r²SCAN run on In3N2P (space group No. 156), +2% [11-20] uniaxial strain finished: lowest zone-centre optic mode frequency (negative when imaginary) = 36.51 cm-1
M06-SX run on Y2SSe2 (space group No. 71) finished: theoretical minimum vertical band gap = 2.633 eV
MS-PBEl run on Hf2RuCu (space group P4/mmm) (remark: doubtful: it includes the strain energy of another functional's geometry) finished: formation enthalpy = -0.5 eV per atom
GGA-PBEsol run on Ba2RuRhSn2 (space group No. 115) finished: calculated density = 7.120 g/cm^3, average nearest-neighbor distance ⟨dNN⟩ = 2.891 Å, lattice parameter a = 4.593 Å, lattice parameter c = 7.915 Å, average nearest-neighbor distance at the 4-coordinate Sn site = 2.654 Å
GGA-PBEsol run on La2NiGa (space group No. 38), at the lattice parameters of La2PtGa finished: density of states within about 0.2 eV of the Fermi energy = 1.332 states/eV per atom, average vF = 1.880 10⁵ m/s, Drude ħω_p (rms average over x, y and z) = 2.596 eV, mean ρ0 × λ over crystal directions = 16.64 10⁻¹⁶ Ω m²
GGA-PBEsol run on Pd10ZnAg (space group No. 12) finished: lowest zone-centre optic mode frequency (negative when imaginary) = 95.23 cm-1
TPSS run on TiIr3 (space group No. 166) finished: density of states within about 0.4 eV of the Fermi energy = 0.713 states/eV per atom
r²SCAN run on YScGaN3 (space group No. 156) finished: theoretical minimum vertical band gap = 2.208 eV